Calculated properties

HSE06 run on CoAgAl₃ intermetallic (P3m1, trigonal) finished: density of states within about 0.4 eV of the Fermi level = 0.220 states/eV per atom
HSEsol run on Pt₉Sn₂Bi intermetallic (P4/mmm, tetragonal), neutral interstitial C atom (Cᵢ), 24-atom cell finished: density of states within about 0.4 eV of the Fermi level = 0.374 states/eV per atom
rVV10 run on PtSTe (Pm, monoclinic), substitutional P impurity at the Te site (P_Te) (site 1 of 4), 1 in 8 finished: density of states within about 0.4 eV of the Fermi level = 0.326 states/eV per atom
MS-B86bl run on cadmium tin telluride CdSn₄Te₅ (I4/mmm, tetragonal) finished: density of states within about 0.4 eV of the Fermi level = 0.150 states/eV per atom
PBEsol run on Ti₄C₃Ge MAX phase, substitutional Hf impurity at the Ti site (Hf_Ti) (6-fold site), 3.12% Hf finished: density of states within about 0.4 eV of the Fermi level = 0.272 states/eV per atom
r2SCAN run on Mg14InBi (P4/mmm), neutral Mg vacancy (site 1 of 5), 32-atom cell finished: density of states within about 0.4 eV of the Fermi level = 0.369 states/eV per atom
r2SCAN+D3(BJ) run on Ca₄MgAg₃ intermetallic (P4/mmm, tetragonal) finished: density of states within about 0.4 eV of the Fermi level = 0.696 states/eV per atom
r2SCAN run on Y₅Ir₃ intermetallic (Cc, monoclinic), neutral Ir-on-Y antisite defect (Ir_Y) (6-fold site), 32-atom cell finished: density of states within about 0.4 eV of the Fermi level = 0.610 states/eV per atom
SOGGA run on MAB phase Mo₂AlB₂ finished: density of states within about 0.4 eV of the Fermi level = 0.425 states/eV per atom
PBEsol run on hafnium vanadium gallium nitride HfV₃Ga₂N₂ (P3m1, trigonal), neutral vanadium-on-Hf antisite defect, 32-atom cell finished: density of states within about 0.4 eV of the Fermi level = 0.693 states/eV per atom
HSE06 run on Ta₂PtCoCu₂Al₂ (P4̄m2, tetragonal) finished: density of states within about 0.4 eV of the Fermi level = 0.250 states/eV per atom
LAK run on InAl₃N₂P₂ (P3m1, trigonal), substitutional Ga impurity at the Al site (Ga_Al) (site 2 of 3), 1 in 12 finished: density of states within about 0.4 eV of the Fermi level = 0.069 states/eV per atom